At the ωB97M-V//ωB97X-D3(BJ) level, the gas-phase DEA pathway of Ru(CO)4(PF3) with Ru(CO)4⁻ as the ionic fragment and PF3 as the neutral fragment (remark: not checked against measurements) shows a thermochemical threshold Eth(0 K) of -0.23 eV.
According to r²SCAN-D4//ωB97X-D3(BJ), the gas-phase dissociative ionization e⁻ + SeH(vinyl) → Se(vinyl) + H⁺ + 2 e⁻ (remark: not checked against measurements) has a thermochemical threshold Eth(0 K) of 16.62 eV.